Computed values

formula, space group, system, method, remark, net magnetic moment μ [μB per atom]
intermetallic Pd2Pt2Ni3, #65, -, r2SCAN-L, -, 0.5
NaLiCuF6 (sodium lithium copper fluoride), #163, -, HSE, -, 0.1
intermetallic Co2Cu7, #162, -, SCAN+rVV10, -, 0.4
intermetallic Sc5CoGa4, #123, ε_biax = -2% in the (001) plane, GGA-PBEsol, -, 0.1
Ca2MnBr6 (calcium manganese bromide), #148, -, PBEsol+U+SOC, -, 0.6
intermetallic TaCoPt2Al4, #123, -, GGA-PBEsol, -, 0.1
TiMnTe8 (titanium manganese telluride), #89, -, r2SCAN+rVV10, -, 0.4
intermetallic Fe12NiPd3, #221, -, SOGGA, -, 2.2
LaIrCoO6, P312, at 4 GPa, HSE, -, 0.3
MnO2 (manganese oxide), #58, ε_biax = +1.5% in the (001) plane, DFT-LDA, -, 0.0
intermetallic FeRhPt, #107, shear strain of +2.4% between the [001] and [100] directions, r²SCAN, not the ground state, 1.5
intermetallic CoNi4Al5, #156, under an applied pressure of 8 GPa, DFT-LDA, -, 0.1
GdH3, P63/mmc, "+2% biaxial strain in the (0001) plane, other dimensions held", PBEsol+SOC, -, 1.7
Mn6AlGe, P-6m2, -, HSE, not the ground state, 3.1
W2VCr2N5 (tungsten vanadium chromium nitride), #160, -, r²SCAN, doubtful, 0.4
intermetallic MnMoPtNi, #47, using the VMoPtNi cell parameters, WC, doubtful, 0.3
BaSrMn4O8, P-31m, -, DFT-LDA, -, 1.1
intermetallic Ni3Rh3Al2, #47, -, HSE, -, 0.4
intermetallic Co2Ni3, #139, using the Rh2Ni3 cell parameters, vdW-DF-cx, -, 1.1
NiVO4, Imma, "+2.4% biaxial strain in the (001) plane, other dimensions held", r²SCAN, -, 0.2
Fe2WCSn, P4/mmm, -, LAK, -, 0.8
intermetallic RuMnPt3Ni, #99, under an applied pressure of 2 GPa, GGA-PBEsol, -, 0.7
CrTi5MoN7, R3m, on the lattice of CrTi5HfN7, HSE, -, 0.2
Al2VCr2N5, R3m, on the lattice of Hf2VCr2N5, GGA-PBEsol, doubtful, 0.4
RbTiSe2 (rubidium titanium selenide), #15, -, PBEsol+SOC, -, 0.2
infinite-layer SrNiO2, -, -, v2-sregTM, -, 0.1
Sr2LuFeO6 (strontium lutetium iron oxide), #225, -, r2SCAN+SOC, -, 0.3
MgRh4CoGa2, P4/mmm, +2.4% shear strain between [001] and [110], HSE, -, 0.4
BaVSe2H, #123, -, r²SCAN, not the ground state, 0.0
ErNiO2 (erbium nickel oxide), #166, -, GGA-PBEsol, "not the ground state; doubtful: the run may have ended in a false, metastable or unconverged electronic or spin state", 0.5
BaRuO4 (barium ruthenium oxide), #88, using the CaRuO4 cell parameters, r²SCAN, -, 0.3
Cd3MnS3Se, Amm2, "+2% biaxial strain in the (001) plane, other dimensions held", MS1, -, 0.6